Calculated properties

Compound & Method & Remark & d$_{TS}$(Zr-C), breaking bond [Å] & Q$_{ads}$^TS (Bader, net) [e] & ZPE correction to E$_a$,fwd [eV] \\
\hline
the reaction Zr(cyclo[C(CH3)CHCCHCH])(MeCp)* → Zr(MeCp)* + cyclo[C(CH3)CHCCHCH]* on Al-terminated D023-ZrAl3(110) & rev-vdW-DF2 & the saddle has no imaginary mode on a rigid slab; the barrier may be too low, as DFT didn't follow the whole path; DFT didn't follow the whole path & 3.65 & -0.80 & -0.02 \\